1. underdense amorphous InGaZnO₄ of density 4.75 g/cm³, O atom (bonded to 3 In and 1 Zn; to 1 In, 1 Ga and 1 Zn without the defect; 3.32 Å from the defect) at interstitial H (charge -1; as a hydroxyl; nearest metals Zn at 2.6 Å, Zn at 2.7 Å, In at 3.0 Å, Ga at 3.5 Å and In at 3.8 Å): LAK on r²SCAN geometries (remark: such values missed their lab check; a learned potential made the glass; the structure isn't a minimum in HSE06; metals trap two of the electrons, and in HSE06 such forms are almost never as stable as charge +1; includes a lasting rearrangement of the glass) ¹⁷O NMR quadrupolar coupling parameter C_Q 1.63 MHz
2. a-In–Ga–Zn–O with cation ratio In:Ga:Zn = 1:4:1, O atom (neighbours Zn at 1.92 Å (which has 3 O), In at 1.99 Å (5 O), In at 2.15 Å (6 O); 2.84 Å from the defect) at interstitial H (charge -1; as H on metal; nearest metals Zn at 1.7 Å, Zn at 1.7 Å, Ga at 2.6 Å, Ga at 3.1 Å and In at 3.3 Å): HSE06 on r²SCAN geometries (remark: such values missed their lab check; a learned potential made the glass; usually not the lowest form at this charge) ¹⁷O NMR quadrupolar coupling parameter C_Q 4.86 MHz, electric field gradient asymmetry parameter 0.81
3. a-In–Ga–Zn–O with cation ratio In:Ga:Zn = 3:2:1, O atom (bonded to 3 Ga; 1.75 Å from the defect) at interstitial H (charge +1; as a hydroxyl; nearest metals Ga at 2.4 Å, In at 2.6 Å, Ga at 2.7 Å, Ga at 3.1 Å and Ga at 3.2 Å): r2SCAN (remark: such values missed their lab check; a learned potential made the glass; includes a lasting rearrangement of the glass) ¹⁷O NMR quadrupolar coupling parameter C_Q 4.06 MHz, electric field gradient asymmetry parameter 0.60
4. In-Ga-O in the amorphous phase (In:Ga at. ratio 1:2), O atom (bonded to 1 In and 2 Ga; 2.99 Å from the defect) at an O vacancy (charge 0; the missing O was bonded to 3 In and 1 Ga; nearest metals Ga at 1.8 Å, In at 2.0 Å, In at 2.0 Å, In at 2.8 Å and In at 3.6 Å): LAK on r²SCAN geometries (remark: such values missed their lab check; a learned potential made the glass) ¹⁷O NMR quadrupolar coupling parameter C_Q 3.79 MHz
5. amorphous In-Ga oxide (In:Ga = 1:5), O atom (bonded to 1 In and 2 Ga; 3.92 Å from the defect) at an O vacancy (charge 0; the missing O was bonded to 3 Ga; nearest metals Ga at 1.9 Å, Ga at 2.2 Å, Ga at 2.4 Å, Ga at 2.6 Å and Ga at 3.9 Å): r2SCAN (remark: such values missed their lab check; a learned potential made the glass) ¹⁷O NMR quadrupolar coupling parameter C_Q 6.14 MHz, electric field gradient asymmetry parameter 0.49
6. Ga-Zn-O in the amorphous phase (Ga:Zn at. ratio 2:1), O atom (bonded to 2 Ga and 1 Zn; 3.31 Å from the defect) at an O vacancy holding two H (charge 0; as two H on metals; the missing O was bonded to 2 Ga and 2 Zn; nearest metals Ga at 2.2 Å, Ga at 2.4 Å, Zn at 2.5 Å, Zn at 2.6 Å and Ga at 3.6 Å): LAK on r²SCAN geometries (remark: such values missed their lab check; a learned potential made the glass) ¹⁷O NMR quadrupolar coupling parameter C_Q 4.80 MHz
7. In-Zn-O in the amorphous phase (In:Zn at. ratio 1:2), O atom (bonded to 1 In and 3 Zn; 3.13 Å from the defect) at interstitial H (charge -1; as H on metal; nearest metals Zn at 1.9 Å, In at 1.9 Å, Zn at 1.9 Å, Zn at 3.2 Å and Zn at 3.2 Å): LAK on r²SCAN geometries (remark: such values missed their lab check; a learned potential made the glass; usually not the lowest form at this charge; includes a lasting rearrangement of the glass; the sign means little, as η is near 1) ¹⁷O NMR quadrupolar coupling parameter C_Q -2.55 MHz
8. In-Ga-O in the amorphous phase (In:Ga at. ratio 2:1), O atom (bonded to 4 In; 2.93 Å from the defect) at an O vacancy (charge +2; the missing O was bonded to 2 In and 1 Ga; nearest metals Ga at 2.0 Å, In at 2.2 Å, In at 2.6 Å, In at 3.0 Å and Ga at 3.4 Å): r2SCAN (remark: such values missed their lab check; a learned potential made the glass; the sign means little, as η is near 1) ¹⁷O NMR quadrupolar coupling parameter C_Q -2.34 MHz, electric field gradient asymmetry parameter 0.97
9. a-In–Ga–Zn–O with cation ratio In:Ga:Zn = 2:3:1, O atom (bonded to 1 In, 2 Ga and 1 Zn; 3.53 Å from the defect) at interstitial H (charge -1; as a hydroxyl; nearest metals Ga at 2.5 Å, In at 2.7 Å, In at 2.8 Å, In at 3.0 Å and Ga at 3.0 Å): r2SCAN (remark: such values missed their lab check; a learned potential made the glass; it may ionize in a larger cell; metals trap two of the electrons, and in HSE06 such forms are almost never as stable as charge +1) ¹⁷O NMR quadrupolar coupling parameter C_Q -3.39 MHz, electric field gradient asymmetry parameter 0.20
10. Ga-Zn-O in the amorphous phase (Ga:Zn at. ratio 1:2), O atom (bonded to 4 Zn; 2.96 Å from the defect) at an O vacancy holding one H (charge -1; as H on metal; the missing O was bonded to 1 Ga and 3 Zn; nearest metals Ga at 1.7 Å, Zn at 1.9 Å, Zn at 2.1 Å, Zn at 2.3 Å and Ga at 3.5 Å): HSE06 on r²SCAN geometries (remark: such values missed their lab check; a learned potential made the glass; metals trap two of the electrons, and in HSE06 such forms are almost never as stable as charge +1) ¹⁷O NMR quadrupolar coupling parameter C_Q -1.04 MHz